## TeO3 (space group R-3c), +2% uniaxial strain along [0001]
r²SCAN results
softest optical mode frequency at q = 0 (negative if unstable): 221.6 cm⁻¹
average electronic part of the relative permittivity: 4.622
directionally averaged long-wavelength refractive index: 2.150

## Ce₂Co₂GeSi₅ (space group Amm2)
HSE06 results
V/N: 15.8 Å³ per atom

## SiTeY₂ (space group I4₁/amd), constrained to the Y₂SiSe lattice
LDA results
DOS within ~0.2 eV of EF: 0.217 states/eV per atom

## chalcopyrite BeCN₂ (space group I4̄2d)
PBEsol results
formation energy from the elements: -0.54 eV atom⁻¹